Calculated properties

* monoclinic HfO2 (P21/c), In on Hf's site next to interstitial H, charge +1, spin 1/2, about C1 symmetry: r2SCAN on HSE06 geometries spin population summed over all H atoms 0.00 electrons, spin population summed over all Hf atoms -0.03 electrons, spin population summed over all In atoms 0.00 electrons, spin population summed over all O atoms 1.03 electrons
* low quartz (silicon(IV) oxide), Mg(Si)–P(Si) complex, spin state with total moment 1 μB for defect charge 0 and 0 μB for defect charge -1: r2SCAN + one-dimensional multiphonon theory with HSE06 coupling (remark: from an extrapolated curve; other routes probably dominate; such values missed their lab check badly, and real capture can be far faster) hole capture cross-section σ_p at room temperature via direct multiphonon emission, defect charge q = -1 before capture 3.8e-16 cm²
* α-aluminum(III) oxide, Mg(Al)–Cu(i) complex, charge 0, atom: Cu with 6 O at 2.08 Å, 1 Mg at 2.15 Å and 1 Al at 2.19 Å, part of the defect: DFT-r2SCAN ground-state q_Bader(Cu) 0.56 e